Calculations on trigonal Cr₂Nb₂Si₂N₇ (P3̄m1) with r2SCAN meta-GGA yield a maximum local magnetic moment of 2.35 μB, a magnetization of 0.00 T, a spin polarization ratio at the Fermi energy (absolute value) of 0.0 % and an E(lowest non-FM order) − E(FM) of -85 meV per magnetic atom. As measured, MnRhP (Fe2P type, P-62m) has a saturation moment per atom of 1 μB. Calculations on MnRhP (F-43m) with r2SCAN meta-GGA yield a maximum local magnetic moment of 3.52 μB, a magnetization of 0.81 T, a spin polarization ratio at the Fermi energy (absolute value) of 51 % and an E(lowest non-FM order) − E(FM) of 47 meV per magnetic atom. Calculations on monoclinic SrCuMn₂O₆ (strontium copper manganese oxide) (C2/m) with r2SCAN meta-GGA yield a maximum local magnetic moment of 2.49 μB, a magnetization of 0.00 T and an E(lowest non-FM order) − E(FM) of -16 meV per magnetic atom. Calculations on perovskite rubidium manganese fluoride with r²SCAN+rVV10 yield a maximum local magnetic moment of 4.20 μB, a magnetization of 0.00 T and an E(lowest non-FM order) − E(FM) of -49 meV per magnetic atom. Calculations on Mn5FeO8 (R-3) with r2SCAN meta-GGA yield a maximum local magnetic moment of 3.87 μB, a magnetization of 0.53 T and an E(lowest non-FM order) − E(FM) of -109 meV per magnetic atom. Calculations on rhombohedral Fe₃Mo(SO₄)₆ (R3) with r2SCAN meta-GGA yield a maximum local magnetic moment of 3.96 μB, a magnetization of 0.31 T and an E(lowest non-FM order) − E(FM) of -62 meV per magnetic atom. Calculations on tetragonal Mn₅Co₃As₂ (manganese cobalt arsenide) (P4₂/mmc) with r2SCAN meta-GGA yield a maximum local magnetic moment of 3.85 μB, a magnetization of 0.00 T, a spin polarization ratio at the Fermi energy (absolute value) of 0.0 % and an E(lowest non-FM order) − E(FM) of -139 meV per magnetic atom. With r²SCAN+U, we obtain for MgFe3O6 (R3) a maximum local magnetic moment of 3.88 μB, a magnetization of 0.46 T, a spin polarization ratio at the Fermi energy (absolute value) of 100 % and an E(lowest non-FM order) − E(FM) of -121 meV per magnetic atom. With r²SCAN+U, we obtain for Sc2V3F15 (P2/m) a maximum local magnetic moment of 1.54 μB, a magnetization of 0.00 T and an E(lowest non-FM order) − E(FM) of -9 meV per magnetic atom. Calculations on tetragonal CsNaCoI₄ (cesium sodium cobalt iodide) (I4̄) with r²SCAN+rVV10 yield a maximum local magnetic moment of 2.47 μB, a magnetization of 0.12 T and an E(lowest non-FM order) − E(FM) of 1 meV per magnetic atom. With r²SCAN+U, we obtain for monoclinic LiVSi₂O₆ (C2/c) a maximum local magnetic moment of 1.50 μB, a magnetization of 0.00 T and an E(lowest non-FM order) − E(FM) of -16 meV per magnetic atom. Calculations on Ba2Cu2NiS4 (Fddd) with r²SCAN+rVV10 (remark: the magnetic order is undecided) yield a maximum local magnetic moment of 0.64 μB, a magnetization of 0.07 T, a spin polarization ratio at the Fermi energy (absolute value) of 20 % and an E(lowest non-FM order) − E(FM) of 1 meV per magnetic atom. Calculations on orthorhombic LiPtCrO₄ (lithium platinum chromium oxide) (Imma) with r2SCAN meta-GGA yield a maximum local magnetic moment of 2.41 μB, a magnetization of 0.00 T and an E(lowest non-FM order) − E(FM) of -20 meV per magnetic atom. With r²SCAN+U, we obtain for cubic AcCoO₃ (actinium cobalt oxide) (Pm3̄m) a maximum local magnetic moment of 2.03 μB, a magnetization of 0.39 T and an E(lowest non-FM order) − E(FM) of 135 meV per magnetic atom. Calculations on tetragonal OsV₂O₆ (osmium vanadium oxide) (P4₂/mnm) with r²SCAN+U yield a maximum local magnetic moment of 1.20 μB, a magnetization of 0.00 T, a spin polarization ratio at the Fermi energy (absolute value) of 0.0 % and an E(lowest non-FM order) − E(FM) of -12.5 meV per magnetic atom. With r2SCAN meta-GGA, we obtain for GdNi4P2 (P42/mnm) a maximum local magnetic moment of 7.01 μB, a magnetization of 0.00 T, a spin polarization ratio at the Fermi energy (absolute value) of 0.0 % and an E(lowest non-FM order) − E(FM) of -5 meV per magnetic atom. With r2SCAN meta-GGA, we obtain for Zn3CrTe4 (I213) a maximum local magnetic moment of 3.68 μB, a magnetization of 0.20 T, a spin polarization ratio at the Fermi energy (absolute value) of 100 % and an E(lowest non-FM order) − E(FM) of 57 meV per magnetic atom. Calculations on orthorhombic FeOsO₄ (iron osmium oxide) (P2₁2₁2) with r²SCAN+U yield a maximum local magnetic moment of 3.85 μB, a magnetization of 0.00 T and an E(lowest non-FM order) − E(FM) of -167.6 meV per magnetic atom. With HSE06 hybrid DFT, we obtain for NaFeO3 (Pmc21) a maximum local magnetic moment of 2.12 μB and a magnetization of 0.00 T. Calculations on MnRuRhP (P4/nmm) with r2SCAN meta-GGA yield a maximum local magnetic moment of 3.74 μB, a magnetization of 1.11 T, a spin polarization ratio at the Fermi energy (absolute value) of 85 % and an E(lowest non-FM order) − E(FM) of 49.1 meV per magnetic atom. With r²SCAN+U, we obtain for rhombohedral manganese monofluoride (MnF) (R3̄m) a maximum local magnetic moment of 4.10 μB, a magnetization of 0.00 T and an E(lowest non-FM order) − E(FM) of -203 meV per magnetic atom. Calculations on rhombohedral Ag₅Gd₂In₃O₁₀ (silver gadolinium indium oxide) (R3̄m) with r2SCAN meta-GGA yield a maximum local magnetic moment of 6.83 μB, a magnetization of 0.00 T and an E(lowest non-FM order) − E(FM) of -6 meV per magnetic atom. With r²SCAN+U, we obtain for rhombohedral CuFeCl₆ (copper iron chloride) (R3) a maximum local magnetic moment of 4.04 μB, a magnetization of 0.00 T and an E(lowest non-FM order) − E(FM) of -1 meV per magnetic atom. With r²SCAN+U, we obtain for tetragonal LiMnSbO₄ (P4/nmm) a maximum local magnetic moment of 4.10 μB, a magnetization of 0.00 T and an E(lowest non-FM order) − E(FM) of -129 meV per magnetic atom.